First-principles data

Ti, (001) film, about 12 Å thick, with Ag for the outermost Ti by DFT-PBEsol -> work function Φ 3.8 eV